First-principles data

compound & space group & system & method & result \\
\hline
Sc$_3$SbSe$_2$(010) surface & #15 & 11.7 Å thick layer & DFT (r2SCAN) & density of states within about 0.2 eV of the Fermi energy 0.634 states/eV per atom \\
Hf2Zr2SnS10 & C2/m & sheet, 1 layer & rVV10 & conduction-band effective mass 0.47 m₀ \\
copper(II) tantalate(100) surface & #44 & 11.3 Å thick layer & DFT (PBEsol) & specific surface energy 1.01 J/m^2 \\
PdSe2 & Pa-3 & Ta substituting for Pd, 1 in 8 & hybrid DFT (HSE06) & calculated occupied-unoccupied gap 0.000 eV \\
Pb$_2$BaC$_2$O$_6$F$_2$ & #166 & ultrathin sheet, 3L & r2SCAN+rVV10 & EA 1.01 eV \\
Mo$_4$W$_5$(100) surface & #12 & 4.7 Å thick layer & EAM (force field) & specific surface energy 2.90 J/m^2 \\
AgRhSr$_4$(001) surface & #15 & 11.5 Å thick layer & DFT (r2SCAN) & density of states within about 0.2 eV of the Fermi energy 0.689 states/eV per atom \\
Fe$_2$Mn$_3$Ge$_3$ & #193 & - & DFT (PBEsol) & volume 12.7 Å³/atom \\
IrCeSb(010) surface & #62 & 6.8 Å thick layer & DFT (PBEsol) & specific surface energy 1.27 J/m^2 \\
Pt$_2$MnSe$_6$ & - & ultrathin sheet & DFT (r2SCAN) & EA 4.89 eV \\
Y$_5$LaN$_6$ & #12 & - & PET-MAD-S 1.6 (machine-learned potential) & E$_{form}$ -1.92 eV atom⁻¹ \\
GaIn$_4$N$_5$ & #160 & neutral F interstitial defect, 30-atom supercell & rVV10 & net spin magnetic moment per cell 1 μ_B; largest atomic spin magnetic moment 0.541 μ_B \\